| Compound | Symmetry | System | Theory | Result |
|---|---|---|---|---|
| RbVOI4 | C2/m | - | TASK | mean density of states in a window of roughly ±0.2 eV centred on E$_{F}$ 0.306 states/eV per atom; spin polarization near the Fermi level -28.27 %; maximum atom-resolved spin moment 1.595 Bohr magnetons |
| TiW2Al6 | C222 | at 3 GPa | SCAN | mean density of states in a window of roughly ±0.2 eV centred on E$_{F}$ 0.759 states/eV per atom |
| monoclinic HfV$_{6}$Mn$_{2}$ | C2/m, No. 12 | - | r2SCAN | mean density of states in a window of roughly ±0.2 eV centred on E$_{F}$ 0.984 states/eV per atom; shear modulus (VRH average) 55.78 GPa; VRH Young's modulus 152.9 GPa; Poisson's ratio (Hill) 0.370; longitudinal sound velocity v$_{l}$ (polycrystalline) 5.755 km/s; shear sound speed (polycrystalline) 2.612 km/s |
| tetragonal LuSc$_{2}$ZnN | P4/mmm, No. 123 | - | r2SCAN | mean density of states in a window of roughly ±0.2 eV centred on E$_{F}$ 0.611 states/eV per atom; shear modulus (VRH average) 83.22 GPa; VRH Young's modulus 198.9 GPa; C11 208.1 GPa; C12 71.71 GPa; C13 46.03 GPa |